According to r²SCAN+rVV10, ordered BiBr0.25Cl0.75 [Cm, #8] has a net spin moment of 0.00 μB/atom. According to r²SCAN+U+rVV10, CrNaRb2F5 [I4/mmm, #139] has a net spin moment of 0.00 μB/atom.